DFT results

| compound | space group | functional | result |
|---|---|---|---|
| Zn<sub>2</sub>Au<sub>4</sub>Ce | I4/mmm, tetragonal | r²SCAN | closest Zn–Zn contact distance 2.67 angstrom; closest Au–Au contact distance 2.78 angstrom; nearest-neighbour bond length d(Ce–Au) 2.99 angstrom |
| Ag3Ga2Al4 | P-1 | r²SCAN | nearest-neighbour bond length d(Ag–Ga) 2.78 angstrom; nearest-neighbour bond length d(Ag–Al) 2.79 angstrom; nearest-neighbour bond length d(Ga–Al) 2.79 angstrom |
| Bi<sub>4</sub>Ga<sub>2</sub>In<sub>3</sub> | C2/m, monoclinic | r2SCAN+rVV10 | nearest-neighbour bond length d(Ga–Bi) 2.87 angstrom; nearest-neighbour bond length d(In–Bi) 3.08 angstrom; nearest-neighbour bond length d(In–Ga) 3.16 angstrom |
| Ba2Ca3Al5Sn | P-6m2 | r²SCAN | closest Al–Al contact distance 2.69 angstrom; nearest-neighbour bond length d(Ca–Al) 3.32 angstrom; nearest-neighbour bond length d(Ca–Sn) 3.32 angstrom; nearest-neighbour bond length d(Ba–Al) 3.55 angstrom |
| Y4PSe3 | Cmmm | r²SCAN | nearest-neighbour bond length d(Y–P) 2.73 angstrom; nearest-neighbour bond length d(Y–Se) 2.88 angstrom |
| Ca2PtO4 | Pbca | r²SCAN | nearest-neighbour bond length d(Pt–O) 2.02 angstrom; nearest-neighbour bond length d(Ca–O) 2.27 angstrom |
| InLa<sub>4</sub>Ge<sub>3</sub> | Pmm2, orthorhombic | r²SCAN | closest Ge–Ge contact distance 2.71 angstrom; nearest-neighbour bond length d(In–Ge) 2.77 angstrom; nearest-neighbour bond length d(La–Ge) 3.22 angstrom; nearest-neighbour bond length d(La–In) 3.26 angstrom |
| RhAg3Zn4 | P4/mmm | r²SCAN | nearest-neighbour bond length d(Rh–Zn) 2.57 angstrom; nearest-neighbour bond length d(Ag–Zn) 2.72 angstrom |
| Co<sub>6</sub>Nb<sub>4</sub>Ta<sub>3</sub> | R-3m, rhombohedral | r²SCAN | closest Co–Co contact distance 2.42 angstrom; nearest-neighbour bond length d(Ta–Co) 2.53 angstrom; closest Nb–Nb contact distance 2.57 angstrom |
| Cs2Pt | P63/mmc | r²SCAN | nearest-neighbour bond length d(Cs–Pt) 3.33 angstrom; closest Cs–Cs contact distance 3.88 angstrom |
| TlHgAlF6 | Imma | r²SCAN | nearest-neighbour bond length d(Al–F) 1.79 angstrom; nearest-neighbour bond length d(Hg–F) 2.19 angstrom; nearest-neighbour bond length d(Tl–F) 2.94 angstrom |
| IrRh<sub>2</sub>Rb<sub>3</sub>Se<sub>6</sub> | C2/m, monoclinic | r²SCAN | nearest-neighbour bond length d(Ir–Se) 2.54 angstrom; nearest-neighbour bond length d(Rh–Se) 2.54 angstrom; nearest-neighbour bond length d(Rb–Se) 3.35 angstrom |
| RhRuY<sub>4</sub> | C2/c, monoclinic | r²SCAN | nearest-neighbour bond length d(Y–Rh) 2.82 angstrom; nearest-neighbour bond length d(Y–Ru) 2.82 angstrom |
| ZnLi<sub>2</sub>Na<sub>2</sub>TeO<sub>6</sub> | C2, monoclinic | r²SCAN | nearest-neighbour bond length d(Te–O) 1.94 angstrom; nearest-neighbour bond length d(Zn–O) 2.07 angstrom; nearest-neighbour bond length d(Li–O) 2.08 angstrom; nearest-neighbour bond length d(Na–O) 2.28 angstrom |
| Na2SrVCl6 | R3 | r2SCAN+U+rVV10 | nearest-neighbour bond length d(V–Cl) 2.52 angstrom; nearest-neighbour bond length d(Na–Cl) 2.69 angstrom; nearest-neighbour bond length d(Sr–Cl) 2.83 angstrom |
| NiUP<sub>2</sub> | I4/mmm, tetragonal | r²SCAN | nearest-neighbour bond length d(Ni–P) 2.29 angstrom; closest P–P contact distance 2.62 angstrom; nearest-neighbour bond length d(U–P) 2.84 angstrom |